Within HISS, a (0 0 1)-oriented surface of manganese silicide MnSi2 in I4/mmm, no. 139 (7.3 Å film) (remark: doubtful) is found to have an electron work function of 4.52 eV. The Hg_Al defect in aluminum oxide Al2O3 in Pbcn, no. 60 (1 in 16) was studied in DD-r2SCANH, where its calculated width of the largest electronic gap close to EF equals 4.582 eV, its calculated occupied-unoccupied gap equals 2.765 eV, its cell spin magnetic moment equals 1 μB and its max. atomic spin moment ms equals 0.276 μB. When undoped Al2O3 (phase not stated) is measured, the band gap is 8.7 eV (approximate value). The neutral Ni_V defect in vanadium nickel selenide VNi3Se4 in P-43m, no. 215 (32-atom cell) was studied in PBEsol+DMFT, where its max. long-lived d moment (PM state) equals 0.239 μB and its max. instantaneous d moment equals 1.829 μB. The (11-20) surface of Ru2CoAg in P3m1 (4.0 Å film) was studied in DFT-PBEsol, where its surface formation energy equals 2.59 J/m2. A (1 0 0)-oriented surface of Al2BP3 in Imm2, no. 44 (9.0 Å film) was studied in HSE12s, where its ionization potential (IP) equals 6.04 eV. the yttrium platinum antimonide Y2Pt9Sb in P4/mmm, no. 123 was studied in r2SCAN+SOC, where its density of states within about 0.4 eV of the Fermi energy equals 0.482 states/eV per atom. The neutral Sn_i defect in scandium copper tin sulfide ScCuSnS3 in P2_1/m, no. 11 (36-atom cell, from the pure elements) was studied in DFT-HSE06 (remark: doubtful: it includes the strain energy of another functional's geometry), where its E_form equals 2.16 eV. the platinum telluride PtTe in R-3m, no. 166 was studied in optB88-vdW, where its density of states within about 0.4 eV of the Fermi energy equals 0.461 states/eV per atom. The Ga_Pd defect in C11b Ti2Pd (1 in 9) was studied in N12, where its density of states within about 0.4 eV of the Fermi energy equals 0.911 states/eV per atom. Within vdW-DF2, a (1 1 0)-oriented surface of CoCu2Al2 intermetallic in I4mm, no. 107 (8.4 Å film) (remark: doubtful) is found to have an electron work function of 4.92 eV. A (1 1 0)-oriented surface of CrIr intermetallic in P4/mmm, no. 123 (13.1 Å film) was studied in PET-OMat-S (machine-learned potential), where its surface formation energy equals 2.92 J/m2. Within DFT-PBEsol, a (001)-oriented film of thallium zirconium bromide Tl2ZrBr6 (about 12 Å thick (on the ordered crystal's own axes), with I for the outermost Br) is found to have a ⟨dNN⟩ of 2.781 angstrom, a distance between the outermost atomic planes of 10.73 angstrom and a substituent–host NN distance in the slab of 2.803 angstrom. Hf3RhCo2 intermetallic in Cmmm, no. 65 was studied in DFT-r2SCAN, where its density of states within about 0.2 eV of the Fermi energy equals 1.021 states/eV per atom. Within optPBE-vdW, a (110)-oriented film of La5ScZn4 intermetallic (about 8 Å thick, with Cd for the outermost Zn) is found to have a density of states within about 0.2 eV of the Fermi energy of 1.224 states/eV per atom. Within DFT (LDA), the Re_Si defect in Cr3Si-type Mo3Si (1 in 8) (remark: doubtful: it includes the strain energy of another functional's geometry) is found to have a substitutional energy of 2.33 eV. Within DFT-r2SCAN, La4YIn5 intermetallic in P4/mmm, no. 123 is found to have a lattice parameter a of 3.864 angstrom, a c-axis length of 20.11 angstrom, a crystallographic density Dx of 6.740 g/cm³, a ⟨dNN⟩ of 3.370 angstrom and a minimum interatomic distance of 3.249 angstrom.